Computed values

Nb7C6 (R-3m); r2SCAN; bulk modulus B: 285 GPa
Sr3Ag5S6 (#157); r2SCAN; bulk modulus B: 54 GPa
Mg3In2O6 (C2/m); r2SCAN; bulk modulus B: 133 GPa
RaSmCdPSe2 (#62); r2SCAN+rVV10; bulk modulus B: 50 GPa